Computed values

uncovered (100) face of copper, surface Cu atom (bonded to 8 Cu, and to Cl of the adsorbate; 0.1 Å above the adsorbate-free surface's top heavy atom; one of 4 alike) beside adsorbed atomic Cl, coverage 0.99 per nm² | RPBE ΔSCF on r2SCAN+rVV10 geometries | EB(Cu 2p3/2) (EF = 0, calibrated to one experimental line): 932.51 eV | Cu 2p3/2 chemical shift referenced to the substrate's own Cu 2p3/2 line: -0.30 eV